[PBE+D3(BJ)] WMo3S5Se3 (Cm), Sb substituting for Mo (site 1 of 3), 1 in 6: substitution energy E_sub = 5.2 eV
[PBEsol] HgZnS2 (Cm), Se substituting for S (site 3 of 6), 1 in 18: substitution energy E_sub = 0.1 eV
[SevenNet-l3i5 (machine-learned potential)] Li2Si (R-3m, no. 166), As substitutional on Si (As_Si), 1 in every 8 substituted: substitution energy E_sub = -1.2 eV
[MACE-MPA-0+D3(BJ) (machine-learned potential)] Sn3HfS8 (Cm, no. 8), Bi substitutional on Sn (Bi_Sn) (site 3 of 3), 1 in every 6 substituted: substitution energy E_sub = 1.2 eV
[PBE] AlGa3O6 (R3, no. 146), Ge substitutional on Ga (Ge_Ga) (site 1 of 3), 1 in every 12 substituted: substitution energy E_sub = 2.5 eV
[LDA] KRbCl2 (P4/mmm, no. 123), Ba substitutional on K (Ba_K), 1 in every 8 substituted: substitution energy E_sub = 0.8 eV
[PBE] Ge3N4 (I-43d), S substituting for N, 1 in 16 (remark: doubtful): substitution energy E_sub = 2.3 eV
[revPBE] Ti2BiNaO6 (C2/m, no. 12), F substitutional on O (F_O) (3-fold site), 1 in every 18 substituted (remark: doubtful: it includes the strain energy of another functional's geometry): substitution energy E_sub = 0.3 eV
[PBE] ZnCd5Se6 (R3, no. 146), Bi substitutional on Cd (Bi_Cd) (site 2 of 3), 1 in every 10 substituted (remark: doubtful: it includes the strain energy of another functional's geometry): substitution energy E_sub = 1.8 eV
[SevenNet-0 (machine-learned potential)] GeSi2 (P-3m1, no. 164), Ga substitutional on Ge (Ga_Ge), +1% (0001) biaxial strain ({111} of the parent cubic lattice), 1 out of 8 replaced: substitution energy E_sub = 0.2 eV
[PBE+D3(BJ)] MoWS3Te (P3m1, no. 156), Sb substitutional on W (Sb_W) (next to 3 S and 3 Te), 1 in every 6 substituted: substitution energy E_sub = 4.1 eV
[r²SCAN] Ge2Si (P3m1, no. 156), Ga substitutional on Si (Ga_Si) (site 3 of 4), 1 in every 12 substituted (remark: doubtful: it includes the strain energy of another functional's geometry): substitution energy E_sub = 0.1 eV
[PBE] CdPbTe2 (R-3m, no. 166), Br substitutional on Te (Br_Te), 1 in every 14 substituted: substitution energy E_sub = -0.8 eV
[r²SCAN+rVV10] Cu6GaSn (P-6m2), Zn substituting for Ga, 1 in 6 (remark: doubtful: it includes the strain energy of another functional's geometry): substitution energy E_sub = 0.2 eV
[PBEsol] AlB3P2Sb2 (Cmm2, no. 35), Se substitutional on P (Se_P), 1 in every 8 substituted: substitution energy E_sub = 0.9 eV
[WC] fluorite-type CoSi2, Al substitutional on Co (Al_Co), 1 in every 8 substituted (remark: doubtful: it includes the strain energy of another functional's geometry): substitution energy E_sub = 2.6 eV
[SevenNet-l3i5 (machine-learned potential)] SnC (Fm-3m), Ga substituting for Sn, 1 in 16: substitution energy E_sub = -0.3 eV
[r²SCAN] CuSrOS (Pm, no. 6), Se substitutional on S (Se_S) (next to 1 Cu), 1 in every 8 substituted (remark: doubtful: it includes the strain energy of another functional's geometry): substitution energy E_sub = 0.4 eV
[PET-OMat-S (machine-learned potential)] Pt3Se4Te2 (P3m1, no. 156), Bi substitutional on Te (Bi_Te) (site 1 of 2), 1 in every 8 substituted (remark: doubtful: it includes the strain energy of another functional's geometry): substitution energy E_sub = 0.3 eV
[PBE] TaLaO4 (Cmc21, no. 36), N substitutional on O (N_O) (site 3 of 4), 1 in every 16 substituted: substitution energy E_sub = 5.6 eV
[optB88-vdW] Hg2STe (P-4m2, no. 115), As substitutional on S (As_S), -0.5% (001) epitaxial strain, dopant fraction 1/8: substitution energy E_sub = 1.2 eV
[r²SCAN] Ti2ZrHfSi4 (P-1, no. 2), In substitutional on Si (In_Si) (next to 1 Hf, 2 Si, 4 Ti and 2 Zr), 1 in every 16 substituted: substitution energy E_sub = 1.8 eV
[r²SCAN+D3(BJ)-ATM] YScSi2O7 (C2), Al substituting for Si, 1 in 6 (remark: doubtful: it includes the strain energy of another functional's geometry): substitution energy E_sub = 2.8 eV
[LDA] Al3GaP2As2 (Pm, no. 6), Sn substitutional on Ga (Sn_Ga), 1 in every 4 substituted (remark: doubtful: it includes the strain energy of another functional's geometry): substitution energy E_sub = 1.4 eV